First-principles data

Q: What does r2SCAN give for Hg2ZnCdS4 (Pm) (superlattice with 2/2 periodicity)?
A: The conduction-band effective mass is 0.09 m0.